{"compound": "sodium lutetium sulfide", "space_group": "R3̄m, no. 166", "system": "uniaxial [11̄00] strain of +4.5%", "method": "r2SCAN", "mean transverse strain [%]": -0.909}
{"compound": "tetragonal perovskite barium titanium oxide", "system": "uniaxial [110] strain of -1.2%", "method": "PBEsol", "mean transverse strain [%]": 0.437}
{"compound": "NbTiO4", "space_group": "P4/mmm", "system": "+0.8% uniaxial strain along [001]", "method": "PBEsol", "mean transverse strain [%]": -0.144}
{"compound": "CHfNTi", "space_group": "R3m, no. 160", "system": "uniaxial [0001] strain of +3%", "method": "PBEsol", "mean transverse strain [%]": -0.641}
{"compound": "Ge3N4", "space_group": "P31c", "system": "+2% uniaxial strain along [0001]", "method": "PBE", "mean transverse strain [%]": -0.462}
{"compound": "Pb₃S₂Se", "space_group": "P3̄m1, no. 164", "system": "uniaxial [0001] strain of -0.75%", "method": "PBEsol", "mean transverse strain [%]": 0.264}
{"compound": "LuVS4", "space_group": "I41/amd", "system": "-3% uniaxial strain along [110]", "method": "r2SCAN", "mean transverse strain [%]": 1.223}
{"compound": "Cr₃Si₄Ta", "space_group": "R3, no. 146", "system": "uniaxial [0001] strain of +3%", "method": "PBEsol", "mean transverse strain [%]": -0.798}
{"compound": "δ′-niobium mononitride", "system": "uniaxial [0001] strain of +0.8%", "method": "PBEsol", "mean transverse strain [%]": -0.167}
{"compound": "D022 Pt₃V", "space_group": "I4/mmm, no. 139", "system": "uniaxial [110] strain of -3%", "method": "PBEsol", "mean transverse strain [%]": 0.855}
{"compound": "Fe₃Te₃Tl", "space_group": "P6₃/m, no. 176", "system": "uniaxial [0001] strain of -1%", "method": "PBEsol", "mean transverse strain [%]": 0.317}
{"compound": "Al₃As₂Sb", "space_group": "P3m1, no. 156", "system": "uniaxial [0001] strain of -1.5%", "method": "PBEsol", "mean transverse strain [%]": 0.342}
{"compound": "AlN₄Sc₂Y", "space_group": "I4/mmm, no. 139", "system": "uniaxial [001] strain of -1.2%", "method": "PBE", "mean transverse strain [%]": 0.362}
{"compound": "ordered Sn₀.₂₅Ge₀.₇₅", "space_group": "P6₃mc, no. 186", "system": "uniaxial [0001] strain of +1.5%", "method": "r2SCAN", "mean transverse strain [%]": -0.223}
{"compound": "AgCuAl", "space_group": "P3m1", "system": "+2.4% uniaxial strain along [0001]", "method": "PBEsol", "mean transverse strain [%]": -0.645}
{"compound": "In2AsSb", "space_group": "R3m", "system": "-1% uniaxial strain along [1-100]", "method": "PBEsol", "mean transverse strain [%]": 0.323}